Co4Cu (I4/m, no. 87) by r2SCAN => formation energy from the elements 0.1 eV/atom
La2Pd4Al3Si (P-4m2) by rVV10 (remark: doubtful: it includes the strain energy of another functional's geometry) => formation energy from the elements -0.8 eV/atom
Ba2InSnP (P21/m, no. 11) by r2SCAN => formation energy from the elements -0.9 eV/atom
B3 HfN by RPA@r2SCAN => formation energy from the elements -1.4 eV/atom [measured: HfN (B1, Fm-3m): formation enthalpy -88.2 kcal/mol (298 K)]
C10H7F2NO3S (P-1, no. 2) by rVV10 => formation energy from the elements -0.4 eV/atom
CoGaAl2 (Cmcm, no. 63) by r2SCAN => formation energy from the elements -0.2 eV/atom
Ta7Li6 (R-3m) by r2SCAN => formation energy from the elements 0.5 eV/atom
RuAgP (F-43m, no. 216) by HSE06 (remark: doubtful: it includes the strain energy of another functional's geometry) => formation energy from the elements 0.1 eV/atom
UGa (P-6m2, no. 187) by LDA => formation energy from the elements -0.1 eV/atom
Ba2AlTaO6 (Fm-3m, no. 225) by BLYP (remark: doubtful: it includes the strain energy of another functional's geometry) => formation energy from the elements -3.2 eV/atom
Nb2HfO6 (C2/c, no. 15) by r2SCAN => formation energy from the elements -3.1 eV/atom
TiAu4 (I4/m, no. 87) by LDA (remark: doubtful: it includes the strain energy of another functional's geometry) => formation energy from the elements -0.3 eV/atom
MgWMn2B4 (Pmmm, no. 47) by SevenNet-l3i5 (machine-learned potential) => formation energy from the elements -0.3 eV/atom
Ag2As2SeS (Pc, no. 7) by r2SCAN+D3(BJ) => formation energy from the elements 0.0 eV/atom
K2Sc2As2O (I4/mmm, no. 139) by SCAN+rVV10 (remark: doubtful: it includes the strain energy of another functional's geometry) => formation energy from the elements -1.7 eV/atom
MnNi2 (Cmcm) by PBEsol (remark: not the ground state) => formation energy from the elements 0.0 eV/atom